Relaxed structures from a DFT study of these cases:
- a Si vacancy with added 2 H near the interface of SiO2 on the polar faces of 4H-SiC
- a Si vacancy near the interface of SiO2 on the polar faces of 4H-SiC

They can include metastable forms and reference structures, such as a clean host or a free molecule. Learned potentials proposed many of the starting structures, and made any amorphous part.

A periodic cell (C91H10O63Si119, charge -2), relaxed in r2SCAN:
283
Lattice="11.0972 0 0 -0.4268 11.089 0 -0.8096 0.6209 25.9901" pbc="T T T"
C 4.061 4.62 0.495
C 4.936 1.614 0.619
C 3.171 7.619 0.635
C 7.952 1.037 0.726
C 1.877 2.372 0.747
C 0.965 5.292 0.719
C 6.152 6.854 0.7
C 8.266 9.024 0.691
C 2.311 10.551 0.748
C 10.843 0.103 0.758
C 10.002 3.045 0.776
C 7.025 3.882 0.776
C 9.176 6.06 0.808
C 0.175 8.281 0.796
C 5.299 9.804 0.771
Si 3.623 2.881 1.214
Si 2.749 5.842 1.162
Si 6.586 2.165 1.343
Si 5.731 5.121 1.294
Si 7.846 7.316 1.347
Si 4.873 8.077 1.335
Si 1.888 8.81 1.339
Si 7.025 10.315 1.263
Si 1.451 0.651 1.372
Si 0.596 3.57 1.375
Si 8.728 4.311 1.387
Si -0.233 6.577 1.43
Si 9.973 9.492 1.371
Si 4.028 11.032 1.35
Si 9.624 1.358 1.485
C 3.607 2.886 3.147
C 2.737 5.832 3.116
C 6.578 2.142 3.228
C 5.713 5.103 3.191
C 7.862 7.312 3.228
C 4.865 8.065 3.214
C 1.889 8.797 3.225
C 7.019 10.304 3.183
C 4.021 11.026 3.23
C 1.453 0.659 3.251
C 9.586 1.379 3.32
C 0.603 3.599 3.252
C 8.721 4.348 3.257
C -0.236 6.563 3.281
C 9.984 9.512 3.251
Si 5.292 3.377 3.839
Si 2.326 4.114 3.815
Si 4.432 6.332 3.823
Si 1.481 7.063 3.849
Si 6.577 8.563 3.838
Si 6.154 0.42 3.859
Si 3.169 1.168 3.852
Si 0.194 1.886 3.917
Si 8.282 2.623 3.888
Si 10.43 4.835 3.89
Si 7.423 5.587 3.855
Si 9.566 7.796 3.889
Si 3.59 9.299 3.864
Si 0.601 10.018 3.879
Si 8.71 10.742 3.896
C 6.147 0.408 5.746
C 5.289 3.372 5.734
C 2.321 4.115 5.724
C 7.42 5.588 5.741
C 4.429 6.335 5.722
C 1.47 7.065 5.741
C 6.568 8.557 5.732
C 3.16 1.164 5.752
C 0.179 1.889 5.787
C 8.275 2.623 5.763
C 10.422 4.841 5.764
C 9.562 7.799 5.766
C 3.583 9.296 5.753
C 0.596 10.022 5.769
C 8.701 10.746 5.772
Si 1.456 0.661 6.41
Si 9.557 1.386 6.391
Si 6.561 2.129 6.38
Si 3.589 2.884 6.389
Si 0.617 3.62 6.387
Si 8.705 4.352 6.377
Si 5.705 5.103 6.363
Si 2.737 5.834 6.384
Si -0.24 6.57 6.379
Si 7.841 7.32 6.372
Si 4.859 8.06 6.376
Si 1.88 8.791 6.394
Si 9.985 9.524 6.408
Si 6.992 10.27 6.403
Si 4.013 11.018 6.395
C 8.704 4.349 8.245
C 5.695 5.106 8.237
C -0.243 6.575 8.248
C 7.833 7.327 8.239
C 1.447 0.663 8.293
C 9.551 1.383 8.253
C 6.551 2.122 8.251
C 3.582 2.879 8.281
C 0.615 3.622 8.259
C 2.725 5.833 8.274
C 4.853 8.06 8.261
C 1.87 8.792 8.275
C 9.978 9.528 8.284
C 6.986 10.275 8.282
C 4.003 11.015 8.281
Si 6.963 3.853 8.842
Si 9.132 6.106 8.841
Si 7.846 0.915 8.929
Si 4.853 1.646 8.947
Si 1.879 2.394 8.937
Si 10.011 3.094 8.864
Si 4.001 4.603 8.925
Si 1.018 5.341 8.928
Si 6.131 6.828 8.896
Si 3.148 7.559 8.918
Si 0.159 8.295 8.92
Si 8.261 9.043 8.93
Si 5.281 9.783 8.936
Si 2.3 10.517 8.927
Si -0.699 11.256 8.929
C 10.022 3.078 10.717
C 6.95 3.848 10.682
C 9.126 6.108 10.681
C 7.845 0.92 10.807
C 1.872 2.401 10.836
C 3.999 4.605 10.823
C 1.007 5.337 10.837
C 6.12 6.829 10.779
C 3.135 7.559 10.803
C 0.143 8.288 10.804
C 8.25 9.037 10.813
C 5.271 9.782 10.821
C 2.288 10.517 10.806
C -0.709 11.258 10.816
C 4.846 1.646 10.862
Si 8.7 4.34 11.114
Si 1.431 0.663 11.429
Si 5.736 5.093 11.395
Si -0.306 6.559 11.441
Si 7.837 7.29 11.403
Si 1.845 8.793 11.433
Si 9.955 9.529 11.444
Si 9.539 1.407 11.489
Si 6.579 2.157 11.457
Si 3.569 2.893 11.51
Si 0.567 3.611 11.481
Si 2.724 5.841 11.47
Si 4.84 8.063 11.452
Si 6.977 10.277 11.526
Si 3.992 10.99 11.492
C 8.721 4.297 12.832
C 1.435 0.667 13.28
C 5.776 5.082 13.263
C 7.921 7.148 13.264
C 4.737 8.039 13.331
C 1.798 8.796 13.3
C 9.946 9.541 13.313
C 6.98 10.369 13.318
C 6.576 2.198 13.363
C 0.538 3.616 13.433
C 2.742 5.85 13.371
C -0.335 6.534 13.355
C 3.98 10.978 13.397
C 9.558 1.428 13.467
C 3.549 2.915 13.462
H 7.182 7.822 13.692
H 5.669 8.499 13.687
Si 7.61 5.382 13.802
Si 8.323 2.841 13.887
Si 10.157 4.774 13.876
Si 4.523 6.308 13.925
Si 1.377 7.069 13.923
Si 9.502 7.813 13.923
Si 0.544 10.037 13.907
Si 6.166 0.415 13.952
Si 3.136 1.135 13.963
Si 0.185 1.859 14.016
Si 5.32 3.413 13.952
Si 3.477 9.223 14.017
Si 8.606 10.733 13.979
Si 2.222 4.189 14.057
C 8.677 4.367 15.154
H 1.246 7.147 15.375
O 4.796 6.167 15.548
O 9.242 7.944 15.524
O 6.024 0.594 15.562
O 2.943 1.016 15.594
O 5.5 3.635 15.579
O 3.296 8.959 15.634
O 0.635 10.205 15.552
O 8.645 10.514 15.621
O 0.425 1.651 15.677
O 2.014 4.472 15.683
Si 1.528 0.528 16.237
H 8.646 4.414 16.238
Si 8.424 9.081 16.395
Si 5.213 4.924 16.515
O 6.893 8.707 16.678
H 10.402 1.685 17.048
Si 6.269 0.942 17.104
Si 2.444 5.144 17.107
O 2.503 6.753 17.096
Si 3.18 8.247 17.108
O 7.488 2.01 17.271
O 3.922 4.58 17.429
O 6.332 5.258 17.628
O 4.934 1.674 17.704
O 4.662 8.183 17.682
O 9.204 9.046 17.833
O 1.271 11.488 17.833
O 10.034 1.512 17.928
O 6.205 10.702 17.898
O 2.152 9.077 18.056
Si 5.967 9.071 18.193
O 1.554 4.584 18.344
Si 8.665 2.222 18.354
O 8.893 3.829 18.516
O 9.153 6.512 18.708
Si 1.616 10.319 18.939
Si 8.643 8.044 18.979
O 7.047 8.175 19.103
Si 4.642 2.281 19.173
Si 5.966 5.111 19.24
O 3.063 2.614 19.36
O 5.501 3.591 19.525
Si 8.823 5.129 19.474
Si 1.943 3.717 19.669
H 4.965 6.075 19.684
O 5.099 9.547 19.664
O 8.218 1.543 19.763
O 0.249 10.071 19.768
O 7.336 5.284 20.089
O 2.725 10.657 20.076
O 5.135 1.165 20.221
O 0.587 3.011 20.215
O 9.301 8.509 20.382
Si 4.333 10.68 20.439
O 9.861 4.889 20.694
O 2.464 4.698 20.889
Si -0.868 9.723 20.868
Si 8.729 1.187 21.243
Si -0.462 3.61 21.305
O 9.302 10.995 21.274
O 9.599 2.469 21.748
O 1.071 6.729 21.789
O 4.726 10.559 22.041
O 7.431 0.965 22.213
Si 1.675 5.272 22.182
O -0.135 9.113 22.198
O 0.455 4.227 22.522
Si 0.215 7.667 22.79
Si 5.669 11.486 22.969
O 9.973 6.826 23.215
O 2.564 5.507 23.519
O 5.169 1.486 23.728
O 8.825 4.466 24.093
O 1.15 7.876 24.108
O 4.166 3.682 24.222
O 9.745 2.03 24.328
O 5.101 5.984 24.318
O 3.94 8.178 24.278
O 6.678 8.244 24.285
O 2.381 10.107 24.33
O 8.72 10.363 24.337
O 6.178 10.665 24.271
O -0.004 11.255 24.33
O 2.616 1.586 24.363
Si 9.589 5.883 24.46
Si 3.707 5.155 24.604
Si 4.098 2.168 24.704
Si 5.324 7.509 24.823
Si 2.448 8.555 24.78
Si 7.311 9.676 24.822
Si 1.497 11.318 24.894
Si 9.627 11.625 24.884
Si 8.777 3.127 25.037
O 7.408 2.161 25.315
O -0.103 5.644 25.283
O 8.546 6.761 25.351
H 0.981 3.002 25.642
H 6.246 4.491 25.673
H -0.655 8.855 25.691
H 4.463 10.435 25.668

A periodic cell (C91H10O63Si119, charge +1, net moment 1 μB), relaxed in r2SCAN:
283
Lattice="11.0972 0 0 -0.4268 11.089 0 -0.8096 0.6209 25.9901" pbc="T T T"
C 4.061 4.629 0.492
C 4.93 1.629 0.631
C 3.175 7.619 0.619
C 10.851 0.104 0.745
C 7.962 1.035 0.715
C 1.885 2.375 0.74
C 0.969 5.292 0.706
C 6.161 6.856 0.686
C 8.277 9.02 0.685
C 2.318 10.553 0.739
C 10.012 3.043 0.767
C 7.031 3.881 0.761
C 9.184 6.056 0.795
C 0.185 8.281 0.786
C 5.304 9.809 0.765
Si 3.624 2.893 1.216
Si 2.755 5.849 1.155
Si 6.592 2.167 1.329
Si 5.737 5.124 1.278
Si 7.852 7.318 1.337
Si 4.879 8.079 1.318
Si 1.897 8.813 1.326
Si 7.032 10.315 1.25
Si 4.032 11.037 1.342
Si 1.458 0.653 1.359
Si 0.602 3.57 1.366
Si 8.735 4.307 1.373
Si -0.226 6.582 1.42
Si 9.982 9.493 1.359
Si 9.632 1.357 1.477
C 3.617 2.889 3.146
C 2.747 5.834 3.111
C 1.466 0.659 3.242
C 6.592 2.14 3.218
C 0.616 3.6 3.245
C 8.733 4.346 3.247
C 5.726 5.102 3.18
C 7.875 7.309 3.219
C 4.877 8.063 3.203
C 1.902 8.797 3.216
C 9.998 9.512 3.242
C 7.032 10.302 3.174
C 4.032 11.027 3.224
C 9.6 1.378 3.313
C -0.224 6.562 3.272
Si 6.167 0.419 3.844
Si 3.181 1.17 3.839
Si 5.305 3.377 3.825
Si 2.337 4.116 3.805
Si 7.435 5.585 3.84
Si 4.445 6.332 3.808
Si 1.494 7.065 3.836
Si 6.588 8.563 3.822
Si 3.603 9.299 3.849
Si 0.207 1.886 3.904
Si 8.295 2.623 3.874
Si 10.441 4.834 3.876
Si 9.579 7.797 3.875
Si 0.615 10.019 3.864
Si 8.723 10.742 3.881
C 6.165 0.406 5.739
C 3.179 1.162 5.745
C 5.307 3.369 5.728
C 2.338 4.113 5.718
C 7.438 5.585 5.733
C 4.448 6.332 5.713
C 1.488 7.063 5.733
C 6.586 8.554 5.723
C 3.602 9.293 5.745
C 0.197 1.887 5.78
C 8.293 2.62 5.756
C 10.439 4.839 5.756
C 9.58 7.797 5.758
C 0.615 10.02 5.76
C 8.72 10.744 5.764
Si 5.725 5.098 6.348
Si 1.477 0.658 6.392
Si 9.577 1.384 6.372
Si 6.581 2.126 6.364
Si 3.607 2.881 6.373
Si 0.636 3.617 6.369
Si 8.724 4.349 6.361
Si 2.757 5.83 6.366
Si -0.22 6.567 6.361
Si 7.862 7.315 6.352
Si 4.879 8.055 6.357
Si 1.9 8.788 6.375
Si 10.006 9.521 6.389
Si 7.012 10.266 6.382
Si 4.031 11.015 6.377
C 9.572 1.381 8.246
C 6.572 2.119 8.248
C 0.637 3.618 8.25
C 8.725 4.347 8.24
C 5.718 5.101 8.232
C -0.22 6.572 8.24
C 7.855 7.322 8.23
C 1.471 0.661 8.285
C 3.605 2.876 8.275
C 2.749 5.828 8.263
C 4.876 8.054 8.253
C 1.894 8.791 8.266
C 10.001 9.526 8.276
C 7.007 10.271 8.276
C 4.025 11.013 8.275
Si 10.035 3.094 8.846
Si 6.987 3.848 8.831
Si 9.157 6.101 8.825
Si 7.871 0.911 8.9
Si 4.875 1.642 8.932
Si 1.903 2.39 8.92
Si 4.026 4.597 8.909
Si 1.045 5.335 8.906
Si 6.158 6.82 8.879
Si 3.171 7.552 8.895
Si 0.188 8.29 8.899
Si 8.289 9.033 8.901
Si 5.299 9.776 8.907
Si 2.324 10.513 8.911
Si -0.671 11.254 8.906
C 10.046 3.08 10.708
C 6.975 3.841 10.682
C 9.152 6.107 10.675
C 7.871 0.927 10.807
C 1.898 2.399 10.828
C 4.027 4.6 10.818
C 1.04 5.332 10.818
C 6.153 6.821 10.775
C 3.158 7.554 10.79
C 0.176 8.286 10.792
C 8.281 9.031 10.801
C 5.293 9.779 10.81
C 2.316 10.515 10.802
C -0.68 11.261 10.801
C 4.869 1.642 10.864
Si 8.723 4.34 11.106
Si 1.46 0.666 11.415
Si 5.758 5.086 11.387
Si -0.27 6.551 11.409
Si 7.866 7.282 11.398
Si 4.873 8.053 11.422
Si 1.878 8.793 11.422
Si 9.994 9.533 11.412
Si 7 10.272 11.419
Si 9.577 1.414 11.462
Si 6.592 2.158 11.451
Si 3.589 2.893 11.502
Si 0.595 3.612 11.461
Si 2.751 5.836 11.455
Si 4.01 10.992 11.481
C 8.745 4.3 12.83
C 1.463 0.666 13.273
C 5.815 5.066 13.267
C -0.29 6.518 13.313
C 7.942 7.181 13.282
C 4.673 7.992 13.276
C 1.845 8.791 13.298
C 9.996 9.537 13.286
C 7.045 10.513 13.253
C 9.586 1.435 13.445
C 6.607 2.184 13.38
C 0.561 3.614 13.416
C 2.772 5.843 13.362
C 4.001 10.979 13.407
C 3.571 2.912 13.468
H 7.156 7.825 13.699
Si 7.641 5.387 13.807
Si 8.353 2.851 13.897
Si 10.191 4.773 13.864
Si 4.561 6.283 13.929
Si 1.414 7.062 13.911
Si 9.584 7.795 13.883
Si 0.594 10.041 13.904
Si 6.126 0.446 13.996
Si 3.145 1.141 13.974
Si 0.222 1.866 14.007
Si 5.332 3.41 13.968
Si 3.525 9.231 14.045
Si 8.724 10.753 13.968
Si 2.237 4.186 14.056
C 8.715 4.371 15.159
H 1.264 7.14 15.36
O 9.544 7.921 15.512
O 0.647 10.211 15.55
O 6.04 0.473 15.605
O 2.947 1.015 15.604
O 5.508 3.628 15.596
O 4.853 6.189 15.556
O 8.677 10.466 15.587
O 0.428 1.66 15.666
O 1.993 4.493 15.67
O 3.328 8.96 15.659
O 7.016 8.535 16.027
Si 1.522 0.541 16.244
H 8.693 4.412 16.245
H 6.69 7.683 16.332
Si 8.568 8.987 16.263
Si 5.196 4.915 16.527
H 10.409 1.806 17.103
Si 2.408 5.15 17.107
O 2.494 6.765 17.097
Si 3.115 8.269 17.13
Si 6.219 0.822 17.161
O 7.45 1.857 17.314
O 3.888 4.575 17.405
O 4.879 1.54 17.737
O 6.286 5.309 17.65
O 4.598 8.232 17.771
O 9.016 9.008 17.8
O 1.221 11.501 17.842
O 6.086 10.51 17.92
O 10.014 1.563 17.951
O 2.119 9.113 18.085
O 1.509 4.608 18.334
Si 8.612 2.197 18.392
O 8.739 3.818 18.534
Si 5.628 9.13 18.635
O 8.989 6.522 18.725
Si 8.487 8.045 18.989
O 6.869 8.158 18.991
Si 1.496 10.33 18.961
Si 4.558 2.256 19.16
O 2.992 2.624 19.302
Si 5.892 5.082 19.259
O 5.48 3.535 19.438
Si 8.718 5.119 19.503
Si 1.882 3.731 19.664
H 4.847 6 19.702
O 0.093 10.02 19.69
O 8.168 1.484 19.778
O 4.886 9.558 19.994
O 7.235 5.284 20.136
O 0.522 3.032 20.201
O 2.535 10.687 20.17
O 4.997 1.179 20.274
O 9.075 8.599 20.373
O 9.803 4.908 20.673
Si 4.088 10.781 20.666
O 2.437 4.686 20.88
Si -0.976 9.727 20.866
Si 8.679 1.199 21.28
Si -0.515 3.635 21.307
O 9.279 11.031 21.321
O 9.519 2.513 21.737
O 1.052 6.733 21.754
O -0.2 9.077 22.132
O 7.364 0.951 22.214
Si 1.654 5.282 22.175
O 4.532 10.691 22.221
O 0.417 4.249 22.507
Si 0.198 7.661 22.769
Si 5.637 11.538 23.065
O 9.963 6.815 23.197
O 2.538 5.544 23.506
O 5.237 1.582 23.837
O 8.833 4.46 24.085
O 1.139 7.904 24.072
O 4.087 3.7 24.206
O 2.625 1.574 24.349
O 9.77 2.029 24.305
O 5.092 5.98 24.306
O 3.942 8.173 24.26
O 6.685 8.24 24.267
O 2.394 10.106 24.321
O 8.715 10.367 24.319
O 6.167 10.653 24.299
O 0.003 11.233 24.318
Si 9.59 5.878 24.45
Si 3.681 5.18 24.593
Si 4.073 2.204 24.734
Si 5.328 7.506 24.805
Si 2.448 8.553 24.758
Si 7.32 9.666 24.818
Si 1.503 11.31 24.883
Si 9.636 11.62 24.868
Si 8.801 3.119 25.027
O 7.45 2.133 25.312
O -0.098 5.663 25.275
O 8.551 6.761 25.345
H 0.993 3.008 25.635
H 6.254 4.49 25.656
H -0.644 8.854 25.68
H 4.462 10.437 25.662

A periodic cell (C91H10O63Si119, charge -1, net moment 1 μB), relaxed in r2SCAN:
283
Lattice="11.0972 0 0 -0.4268 11.089 0 -0.8096 0.6209 25.9901" pbc="T T T"
C 4.059 4.629 0.496
C 4.93 1.627 0.634
C 3.172 7.619 0.625
C 7.958 1.035 0.724
C 1.883 2.374 0.745
C 0.97 5.294 0.717
C 6.157 6.856 0.692
C 8.273 9.021 0.689
C 2.316 10.552 0.745
C 10.848 0.104 0.751
C 10.011 3.045 0.772
C 7.03 3.882 0.766
C 9.18 6.059 0.804
C 0.18 8.281 0.79
C 5.302 9.808 0.77
Si 3.623 2.89 1.224
Si 2.751 5.846 1.164
Si 6.593 2.167 1.339
Si 5.736 5.122 1.288
Si 7.852 7.314 1.344
Si 4.877 8.079 1.328
Si 1.893 8.811 1.335
Si 7.03 10.314 1.261
Si 1.457 0.653 1.368
Si 0.603 3.571 1.373
Si 8.734 4.31 1.381
Si -0.228 6.577 1.426
Si 9.98 9.492 1.367
Si 4.031 11.035 1.351
Si 9.63 1.358 1.484
C 3.615 2.889 3.149
C 2.745 5.834 3.115
C 1.463 0.659 3.246
C 6.589 2.142 3.223
C 0.613 3.6 3.249
C 5.724 5.103 3.184
C 7.871 7.31 3.223
C 4.874 8.063 3.207
C 1.899 8.797 3.22
C 9.994 9.512 3.246
C 7.029 10.303 3.179
C 4.029 11.027 3.228
C 9.597 1.379 3.317
C 8.731 4.347 3.251
C -0.227 6.563 3.276
Si 3.178 1.169 3.848
Si 5.304 3.377 3.835
Si 2.335 4.116 3.813
Si 7.433 5.585 3.849
Si 4.443 6.332 3.817
Si 1.491 7.063 3.845
Si 6.587 8.562 3.832
Si 6.165 0.419 3.853
Si 0.205 1.886 3.912
Si 8.293 2.623 3.882
Si 10.44 4.834 3.885
Si 9.576 7.795 3.883
Si 3.601 9.298 3.858
Si 0.612 10.018 3.873
Si 8.721 10.741 3.89
C 6.162 0.406 5.742
C 3.175 1.163 5.747
C 5.304 3.371 5.731
C 2.335 4.114 5.72
C 7.435 5.585 5.736
C 4.446 6.332 5.716
C 1.485 7.063 5.736
C 6.583 8.555 5.726
C 3.598 9.294 5.748
C 0.193 1.887 5.782
C 8.29 2.62 5.759
C 10.436 4.839 5.76
C 9.577 7.797 5.761
C 0.611 10.02 5.763
C 8.716 10.744 5.767
Si 1.472 0.658 6.401
Si 9.572 1.384 6.382
Si 6.577 2.127 6.373
Si 3.604 2.882 6.382
Si 0.632 3.618 6.379
Si 8.72 4.35 6.37
Si 5.721 5.101 6.358
Si 2.754 5.832 6.377
Si -0.224 6.568 6.371
Si 7.857 7.317 6.363
Si 4.875 8.056 6.369
Si 1.897 8.789 6.386
Si 10.001 9.521 6.399
Si 7.007 10.267 6.394
Si 4.027 11.016 6.386
C 9.569 1.379 8.248
C 6.57 2.119 8.248
C 8.723 4.345 8.241
C 5.717 5.103 8.235
C -0.222 6.571 8.242
C 7.853 7.321 8.233
C 1.467 0.66 8.286
C 3.602 2.877 8.277
C 0.635 3.618 8.252
C 2.748 5.829 8.265
C 4.873 8.054 8.254
C 1.891 8.789 8.267
C 9.998 9.524 8.279
C 7.004 10.269 8.278
C 4.021 11.013 8.274
Si 6.982 3.849 8.837
Si 9.153 6.102 8.831
Si 7.864 0.91 8.912
Si 4.872 1.643 8.937
Si 1.9 2.39 8.926
Si 10.031 3.092 8.852
Si 4.023 4.601 8.918
Si 1.045 5.336 8.915
Si 6.151 6.825 8.895
Si 3.17 7.555 8.913
Si 0.185 8.291 8.908
Si 8.282 9.034 8.913
Si 5.294 9.775 8.921
Si 2.32 10.512 8.917
Si -0.677 11.253 8.914
C 10.046 3.074 10.709
C 6.975 3.84 10.683
C 9.154 6.101 10.675
C 7.867 0.916 10.808
C 1.897 2.395 10.829
C 4.027 4.602 10.82
C 1.042 5.329 10.822
C 6.152 6.824 10.78
C 3.167 7.557 10.79
C 0.174 8.283 10.794
C 8.276 9.028 10.806
C 5.288 9.779 10.806
C 2.312 10.513 10.801
C -0.683 11.255 10.804
C 4.868 1.644 10.859
Si 8.725 4.335 11.105
Si 1.459 0.659 11.418
Si 5.761 5.093 11.391
Si -0.268 6.546 11.411
Si 7.865 7.277 11.403
Si 1.884 8.783 11.428
Si 9.99 9.524 11.417
Si 6.988 10.262 11.447
Si 9.57 1.404 11.464
Si 6.595 2.154 11.451
Si 3.591 2.894 11.501
Si 0.595 3.608 11.463
Si 2.759 5.845 11.464
Si 4.88 8.061 11.496
Si 4.012 10.989 11.48
C 8.747 4.289 12.827
C 1.457 0.662 13.275
C 5.81 5.08 13.266
C -0.285 6.513 13.314
C 7.957 7.166 13.284
C 4.803 8.049 13.312
C 1.847 8.794 13.301
C 9.989 9.533 13.29
C 7.021 10.457 13.271
C 9.578 1.421 13.448
C 6.597 2.185 13.379
C 0.561 3.606 13.42
C 2.781 5.842 13.371
C 3.995 10.982 13.394
C 3.569 2.912 13.462
H 7.147 7.808 13.652
Si 7.639 5.382 13.791
Si 8.347 2.84 13.885
Si 10.192 4.767 13.857
Si 4.583 6.364 13.9
Si 1.424 7.062 13.901
Si 9.585 7.786 13.875
Si 0.596 10.026 13.896
Si 6.132 0.427 13.967
Si 3.149 1.134 13.96
Si 0.212 1.858 14
Si 5.332 3.421 13.95
Si 2.244 4.192 14.043
Si 3.578 9.187 13.998
Si 8.694 10.735 13.956
C 8.714 4.362 15.151
H 1.26 7.135 15.351
O 9.528 7.908 15.512
O 0.647 10.203 15.549
O 6.037 0.483 15.589
O 2.946 1.02 15.598
O 5.498 3.627 15.589
O 4.864 6.203 15.551
O 3.33 8.957 15.64
O 8.69 10.472 15.592
O 0.418 1.651 15.668
O 2.004 4.479 15.672
H 6.709 7.651 16.115
O 7.013 8.562 16.119
Si 1.524 0.535 16.225
H 8.691 4.405 16.237
Si 8.576 8.993 16.257
Si 5.2 4.926 16.5
Si 6.217 0.827 17.134
H 10.395 1.754 17.071
Si 2.423 5.153 17.091
O 2.499 6.766 17.101
Si 3.126 8.271 17.095
O 7.442 1.868 17.315
O 3.904 4.588 17.41
O 6.298 5.293 17.636
O 4.88 1.542 17.734
O 4.598 8.233 17.772
O 9.047 9.016 17.798
O 1.224 11.5 17.832
O 10.014 1.561 17.941
O 6.093 10.526 17.914
O 2.13 9.108 18.074
O 1.524 4.615 18.331
Si 8.613 2.195 18.378
O 8.75 3.814 18.541
Si 5.645 9.131 18.604
O 8.998 6.522 18.723
Si 1.511 10.327 18.939
Si 8.501 8.051 18.971
O 6.886 8.172 19.004
Si 4.565 2.259 19.151
Si 5.893 5.083 19.233
O 2.997 2.625 19.309
O 5.48 3.539 19.446
Si 8.716 5.121 19.496
Si 1.89 3.738 19.654
H 4.854 6.006 19.681
O 0.117 10.022 19.696
O 8.177 1.485 19.773
O 4.913 9.565 19.976
O 7.232 5.287 20.123
O 0.526 3.044 20.193
O 2.553 10.685 20.152
O 5.005 1.187 20.273
O 9.098 8.589 20.364
Si 4.107 10.78 20.644
O 9.794 4.909 20.677
O 2.439 4.687 20.882
Si -0.962 9.722 20.857
Si 8.687 1.194 21.271
Si -0.513 3.637 21.299
O 9.285 11.024 21.314
O 9.532 2.505 21.733
O 1.052 6.73 21.76
O -0.197 9.075 22.135
O 7.372 0.951 22.21
Si 1.656 5.278 22.176
O 4.543 10.688 22.206
O 0.418 4.245 22.503
Si 0.197 7.658 22.775
Si 5.639 11.538 23.057
O 9.963 6.813 23.203
O 2.539 5.536 23.508
O 5.231 1.581 23.825
O 8.835 4.459 24.087
O 1.141 7.901 24.074
O 4.09 3.699 24.211
O 9.766 2.03 24.31
O 5.086 5.983 24.307
O 3.937 8.175 24.265
O 6.674 8.246 24.27
O 2.385 10.105 24.324
O 8.712 10.37 24.323
O 6.168 10.658 24.294
O 0 11.239 24.323
O 2.628 1.57 24.352
Si 9.589 5.878 24.463
Si 3.679 5.178 24.605
Si 4.076 2.202 24.741
Si 5.323 7.508 24.816
Si 2.445 8.554 24.771
Si 7.316 9.67 24.827
Si 1.5 11.311 24.894
Si 9.633 11.623 24.879
Si 8.798 3.121 25.036
O 7.446 2.139 25.314
O -0.097 5.658 25.276
O 8.541 6.758 25.344
H 0.991 3.007 25.64
H 6.252 4.491 25.662
H -0.649 8.856 25.685
H 4.46 10.438 25.667
